Simulation summary

nitrogen interstitial close to the amorphous SiO$_{2}$/amorphous InGaZnO$_{4}$ interface, 1.8 Å into the amorphous InGaZnO4 from interface 2, bonded to 1 Ga + 2 O at charge +3, bonded to 1 In + 1 O + 1 Si + 1 Zn at charge -1 | HSE (remark: one site in one model; the glass itself may hold the carrier; not converged with the cell's size; this method missed its lab check) | (+2/+1) charge transition level above the VBM of amorphous InGaZnO$_{4}$: 1.68 eV | thermodynamic transition level (+2/+1), energy below the conduction band minimum of amorphous InGaZnO$_{4}$: 0.94 eV | (+2/+1) charge transition level above the VBM of amorphous SiO$_{2}$: 2.85 eV | thermodynamic transition level (+2/+1), energy below the conduction band minimum of amorphous SiO$_{2}$: 4.62 eV
N on O's site near the interface of amorphous Al2O3 on amorphous InGaZnO4, 1.8 Å into the amorphous InGaZnO4 from interface 2, at a site bonded to 2 In + 2 Zn | HSE (remark: one site in one model; one charge is only metastable; the glass itself may hold the carrier; includes a wider rearrangement of the stack; not converged with the cell's size; an unsure charge correction; this method missed its lab check) | (+4/+3) charge transition level above the VBM of amorphous InGaZnO$_{4}$: 2.70 eV | thermodynamic transition level (+4/+3), energy below the conduction band minimum of amorphous InGaZnO$_{4}$: -0.08 eV | (+4/+3) charge transition level above the VBM of amorphous Al$_{2}$O$_{3}$: 2.59 eV | thermodynamic transition level (+4/+3), energy below the conduction band minimum of amorphous Al$_{2}$O$_{3}$: 2.85 eV | (+3/+2) charge transition level above the VBM of amorphous InGaZnO$_{4}$: 3.21 eV | thermodynamic transition level (+3/+2), energy below the conduction band minimum of amorphous InGaZnO$_{4}$: -0.58 eV
substitutional Fe on an Ga site with added H near the amorphous HfO$_{2}$/amorphous InGaZnO$_{4}$ interface, 2.9 Å into the a-InGaZnO$_{4}$ from interface 1 | r²SCAN (remark: one site in one model; one charge is only metastable; the glass itself may hold the carrier; not checked against measurements) | (+1/0) charge transition level above the VBM of amorphous InGaZnO$_{4}$: 2.11 eV